orthorhombic NaPbAt3 (Imm2) by HSE06 with spin-orbit coupling → overall proportion of CBM spin polarization along one axis from HSE06 98 %, valence-band-edge valley splitting calculated with HSE06 91 meV, direct–fundamental bandgap difference ΔEg in HSE06 with SOC 0.19 eV